Simulation summary

| formula | space group | system | experiment | theory | remark | result |
|---|---|---|---|---|---|---|
| RbF | P63/mmc | - | RbF (Fm-3m): electronic permittivity 2 (square of refractive index), refractive index 1.389 (extrapolated to infinite wavelength) | GGA-PBE | - | lowest optical phonon frequency at Γ (imaginary shown as negative) 59.90 1/cm; ε∞ (isotropic average) 1.860; mean long-wavelength refractive index 1.364; refractive index difference ne − no 0.018 |
| CrMoN2 | P3m1, no. 156 | -3% uniaxial strain along [1-100] | - | TPSS | - | volume 9.0 A^3/atom |
| CSi9 | I-4m2, no. 119 | - | - | SevenNet-l3i5 (machine-learned potential) | - | C44 61.10 GPa; Voigt-Reuss-Hill Poisson ratio ν_VRH 0.294; empirical-model Hv 7.199 GPa; longitudinal sound velocity vl (polycrystalline) 8.243 km s⁻¹; polycrystalline shear wave velocity 4.452 km s⁻¹; Debye temperature ΘD from the average sound velocity 561.6 K |
| K2HgO2 | I4/mmm | +1% uniaxial strain along [110] | - | GGA-PBEsol | without LO-TO splitting | highest optical phonon frequency at Γ 616 1/cm |
| Ba2SnTiO6 | P4/mmm, no. 123 | on the lattice of Pb2SnTiO6 | - | revPBE | - | calculated band-gap energy 2.03 eV |
| Pt2GeSi | P21/m, no. 11 | +1.5% biaxial strain in the (010) plane | - | GGA-PBE | - | largest Pt–ligand distance in the first coordination shell 3.204 Å; out-of-plane strain normal to (010) -1.673 % |
| LiNiAl2 | Fm-3m, no. 225 | on the lattice of LiIrAl2 | - | SCAN | - | magnetic moment 0.00 μB per atom |
| alpha-quartz GeO2 | P3221 | +1.5% biaxial strain in the (11-20) plane | - | GGA-PBE | - | out-of-plane strain normal to (11-20) -1.119 % |
| MgAl2HfO6 | R32, no. 155 | - | - | GGA-PBE | - | hole eff. mass (directional harmonic avg.) 0.803 mₑ |
| TaPtS4 | P2/m | - | - | rev-vdW-DF2 | doubtful: it includes the strain energy of another functional's geometry | ΔHf -0.73 eV/atom |
| WMo7N8 | P2/m, no. 10 | - | - | SevenNet-0 (machine-learned potential) | - | lowest optical phonon frequency at Γ (imaginary shown as negative) -100.5 1/cm |
| LiAgO | I4/mmm | started as I-4m2 | - | GGA-PBE | - | volume 13.7 A^3/atom |